DFT results

Formula & Symmetry & Case & Functional & Density of states within about 0.2 eV of the Fermi level [states/eV per atom] \\
\hline
Pt & Fm-3m & (001) surface, 5.9 Å film & PBE & 1.852 \\